First-principles data

At the rev-vdW-DF2 level, a single substitutional F impurity in the surface plane of Mo(100) (F relaxes off the site) (remark: this method missed its lab check on pure metals; metastable, as the impurity lies lower away from the site) shows an incorporation energy of F in place of Mo (F supplied by gaseous HF minus ½ H2, displaced atom going to crystalline Mo) of -0.49 eV and a solute segregation energy (zero at the corresponding site 4.6 Å deep, negative where this site is more stable) of -4.51 eV.
According to BEEF-vdW on rescaled rev-vdW-DF2 geometries, the As_Ni defect 5.0 Å beneath the Ni/Si-terminated (010) surface of NiSi (axes b < a < c) (remark: the same calculation in rev-vdW-DF2 missed its lab check on pure metals) has an E_sub (As from AsH3(g) − 3/2 H2(g), Ni to FM bulk Ni) of 2.75 eV.
According to r2SCAN+rVV10 on rescaled rev-vdW-DF2 geometries, the Zn_Rh defect 1.2 Å below the Rh(110) surface (remark: the same calculation in rev-vdW-DF2 missed its lab check on pure metals) has a formation energy of substitutional Zn on the Rh site (referenced to the elemental solids) of -0.82 eV and a solute segregation energy (zero at the corresponding site 5.2 Å deep, negative where this site is more stable) of -0.21 eV.
At the BEEF-vdW on rescaled rev-vdW-DF2 geometries level, Si in place of one Mo atom 5.0 Å below the Si-terminated tetragonal MoSi2(112) surface (remark: the same calculation in rev-vdW-DF2 missed its lab check on pure metals) shows a formation energy of substitutional Si on the Mo site (referenced to the elemental solids) of 4.16 eV.
According to RPBE on rescaled rev-vdW-DF2 geometries, Ni in place of one Si atom 0.6 Å below the Si-terminated C54-TiSi2(111) surface (axes a < b < c, Ni relaxes off the site) (remark: the same calculation in rev-vdW-DF2 missed its lab check on pure metals; the clean surface is partly reconstructed) has a formation energy of substitutional Ni with respect to elemental solid Si and ferromagnetic bulk Ni of 0.29 eV and a solute segregation energy (zero at the corresponding site 4.4 Å deep, negative where this site is more stable) of -0.31 eV.